Calculated properties

When CdTe/Zn0.1875Mg0.8125Se0.125Te0.875 on CdTe(001) is calculated with HSE06 + spin-orbit coupling, the conduction band offset of Zn0.1875Mg0.8125Se0.125Te0.875 with respect to CdTe is 0.726 eV, the valence band offset of CdTe with respect to Zn0.1875Mg0.8125Se0.125Te0.875 is 0.462 eV, the calculated energy gap of CdTe is 1.27 eV and the calculated energy gap of Zn0.1875Mg0.8125Se0.125Te0.875 is 2.45 eV.
We ran HSE06 + spin-orbit coupling on a Ga0.3125In0.6875As/In0.25Al0.75As0.5625Sb0.4375 heterostructure on a (001) InP substrate and found that its conduction band offset of In0.25Al0.75As0.5625Sb0.4375 with respect to Ga0.3125In0.6875As is 1.08 eV, its valence band offset of Ga0.3125In0.6875As with respect to In0.25Al0.75As0.5625Sb0.4375 is -0.0726 eV, its calculated energy gap of Ga0.3125In0.6875As is 0.477 eV and its calculated energy gap of In0.25Al0.75As0.5625Sb0.4375 is 1.49 eV.
We ran HSE06 + spin-orbit coupling on Zn0.1875Cd0.8125Se/Zn0.375Mg0.625Se on Zn0.375Cd0.625Se(001) and found that its conduction band offset of Zn0.375Mg0.625Se with respect to Zn0.1875Cd0.8125Se is 0.918 eV, its valence band offset of Zn0.1875Cd0.8125Se with respect to Zn0.375Mg0.625Se is 0.460 eV, its calculated energy gap of Zn0.1875Cd0.8125Se is 1.47 eV and its calculated energy gap of Zn0.375Mg0.625Se is 2.85 eV.
When ZnS0.5Te0.5/AlP0.6875Sb0.3125 on GaAs(110) is calculated with HSE06 + spin-orbit coupling (remark: this method failed a lab check: barrier for electrons), the conduction band offset of AlP0.6875Sb0.3125 with respect to ZnS0.5Te0.5 is -0.351 eV.
When an InAs/AlAs heterostructure on a (110) In0.962Ga0.038P substrate is calculated with HSE06 + spin-orbit coupling, the conduction band offset of AlAs with respect to InAs is 0.838 eV, the valence band offset of InAs with respect to AlAs is 0.610 eV, the calculated energy gap of InAs is 0.372 eV and the calculated energy gap of AlAs is 1.82 eV.
We ran HSE06 + spin-orbit coupling on an In0.375Ga0.625As0.8125Sb0.1875/Al0.4375Ga0.5625As0.5Sb0.5 heterostructure on a (001) InP substrate and found that its conduction band offset of Al0.4375Ga0.5625As0.5Sb0.5 with respect to In0.375Ga0.625As0.8125Sb0.1875 is 0.825 eV, its valence band offset of In0.375Ga0.625As0.8125Sb0.1875 with respect to Al0.4375Ga0.5625As0.5Sb0.5 is 0.0129 eV, its calculated energy gap of In0.375Ga0.625As0.8125Sb0.1875 is 0.505 eV and its calculated energy gap of Al0.4375Ga0.5625As0.5Sb0.5 is 1.34 eV.
We ran HSE06 + spin-orbit coupling on an Al0.125In0.875As/In0.25Al0.75As0.1875Sb0.8125 heterostructure on a (001) Al0.125In0.875As substrate and found that its conduction band offset of In0.25Al0.75As0.1875Sb0.8125 with respect to Al0.125In0.875As is 1.12 eV, its valence band offset of Al0.125In0.875As with respect to In0.25Al0.75As0.1875Sb0.8125 is -0.395 eV, its calculated energy gap of Al0.125In0.875As is 0.567 eV and its calculated energy gap of In0.25Al0.75As0.1875Sb0.8125 is 1.30 eV.
We ran HSE06 + spin-orbit coupling on GaSb/In0.0625Al0.9375As on In0.5625Ga0.4375As(110) and found that its conduction band offset of In0.0625Al0.9375As with respect to GaSb is 0.0753 eV, its valence band offset of GaSb with respect to In0.0625Al0.9375As is 1.29 eV, its calculated energy gap of GaSb is 0.412 eV and its calculated energy gap of In0.0625Al0.9375As is 1.78 eV.
When a Cd0.8125Zn0.1875Se/Hg0.1875Cd0.5Mg0.3125S0.5Se0.5 heterostructure on a (001) InP substrate is calculated with HSE06 + spin-orbit coupling, the conduction band offset of Hg0.1875Cd0.5Mg0.3125S0.5Se0.5 with respect to Cd0.8125Zn0.1875Se is 0.0439 eV, the valence band offset of Cd0.8125Zn0.1875Se with respect to Hg0.1875Cd0.5Mg0.3125S0.5Se0.5 is 0.358 eV, the calculated energy gap of Cd0.8125Zn0.1875Se is 1.46 eV and the calculated energy gap of Hg0.1875Cd0.5Mg0.3125S0.5Se0.5 is 1.86 eV.
We ran HSE06 + spin-orbit coupling on an In0.1875Ga0.8125As0.625Sb0.375/In0.125Al0.625Ga0.25As0.375Sb0.625 heterostructure on a (001) InP substrate and found that its conduction band offset of In0.125Al0.625Ga0.25As0.375Sb0.625 with respect to In0.1875Ga0.8125As0.625Sb0.375 is 0.693 eV, its valence band offset of In0.1875Ga0.8125As0.625Sb0.375 with respect to In0.125Al0.625Ga0.25As0.375Sb0.625 is 0.0784 eV, its calculated energy gap of In0.1875Ga0.8125As0.625Sb0.375 is 0.552 eV and its calculated energy gap of In0.125Al0.625Ga0.25As0.375Sb0.625 is 1.32 eV.
When a β-Al0.25In0.25Ga1.5O3/β-In0.5Al0.5GaO3 heterostructure on a (−201) β-Al0.25In0.25Ga1.5O3 substrate is calculated with a dielectric-dependent hybrid + spin-orbit coupling, the conduction band offset of β-In0.5Al0.5GaO3 with respect to β-Al0.25In0.25Ga1.5O3 is 0.0564 eV, the calculated energy gap of β-Al0.25In0.25Ga1.5O3 is 4.95 eV and the calculated energy gap of β-In0.5Al0.5GaO3 is 4.75 eV.
We ran a dielectric-dependent hybrid + spin-orbit coupling on β-Al0.25Ga1.75O3/β-AlIn0.25Ga0.75O3 on β-Al0.25Ga1.75O3(−201) and found that its conduction band offset of β-AlIn0.25Ga0.75O3 with respect to β-Al0.25Ga1.75O3 is 0.449 eV, its calculated energy gap of β-Al0.25Ga1.75O3 is 5.31 eV and its calculated energy gap of β-AlIn0.25Ga0.75O3 is 5.78 eV.
When a Ga0.5In0.5As/In0.4375Al0.5625As0.875Sb0.125 heterostructure on a (001) InAs0.3125P0.6875 substrate is calculated with HSE06 + spin-orbit coupling, the conduction band offset of In0.4375Al0.5625As0.875Sb0.125 with respect to Ga0.5In0.5As is 0.571 eV, the valence band offset of Ga0.5In0.5As with respect to In0.4375Al0.5625As0.875Sb0.125 is 0.151 eV, the calculated energy gap of Ga0.5In0.5As is 0.530 eV and the calculated energy gap of In0.4375Al0.5625As0.875Sb0.125 is 1.25 eV.
When a Ga0.875In0.125N/AlN heterostructure on a (0001) Al0.625Ga0.375N substrate is calculated with HSE06 + spin-orbit coupling, the conduction band offset of AlN with respect to Ga0.875In0.125N is 1.81 eV, the calculated energy gap of Ga0.875In0.125N is 2.73 eV and the calculated energy gap of AlN is 5.43 eV.
When In0.5625Ga0.4375As/Al0.0625Ga0.9375As0.4375Sb0.5625 on InP(001) is calculated with HSE06 + spin-orbit coupling, the conduction band offset of Al0.0625Ga0.9375As0.4375Sb0.5625 with respect to In0.5625Ga0.4375As is 0.576 eV, the valence band offset of In0.5625Ga0.4375As with respect to Al0.0625Ga0.9375As0.4375Sb0.5625 is -0.400 eV, the calculated energy gap of In0.5625Ga0.4375As is 0.601 eV and the calculated energy gap of Al0.0625Ga0.9375As0.4375Sb0.5625 is 0.777 eV.
When a β-In0.25Al0.75GaO3/β-Ga0.5Al1.5O3 heterostructure on a (010) β-AlGaO3 substrate is calculated with a dielectric-dependent hybrid + spin-orbit coupling, the conduction band offset of β-Ga0.5Al1.5O3 with respect to β-In0.25Al0.75GaO3 is 1.05 eV, the calculated energy gap of β-In0.25Al0.75GaO3 is 5.66 eV and the calculated energy gap of β-Ga0.5Al1.5O3 is 6.93 eV.